{"compound": "triclinic As1 In3 Se6", "space_group": "P1̄", "method": "perturbation theory (r²SCAN)", "electronic permittivity, as AMSET was given it": 8.7}
{"compound": "tetragonal Al2 Be1 P4 Si1", "space_group": "I4̄", "method": "r²SCAN", "calculated band gap [eV]": 1.6}
{"compound": "CdZnSe2", "space_group": "I-42d", "system": "temperature: 300", "method": "Boltzmann equation in r²SCAN+rVV10", "mean lattice thermal conductivity in r2SCAN with dispersion forces at 300 K [W/(m K)]": 5.6, "lattice thermal conductivity in its worst direction at 300 K by the Boltzmann equation in r2SCAN [W/(m K)]": 5.21, "ratio of the best direction's lattice thermal conductivity to the worst's at 300 K by the Boltzmann equation in r2SCAN": 1.11, "mean width of the phonons, as a share of their frequency, at 300 K by the Boltzmann equation in r2SCAN [%]": 1.95, "share of the lattice thermal conductivity that is tunnelling between modes at 300 K by the Boltzmann equation in r2SCAN [%]": 2.50}
{"compound": "Ba3Ru4O12", "space_group": "Im-3m", "method": "r²SCAN", "largest atomic moment [μB]": 1.16, "magnetisation [T]": 0.00, "size of the spin polarisation at Fermi level [%]": 0.00, "lead of parallel spins over the best other order [meV per magnetic atom]": -13}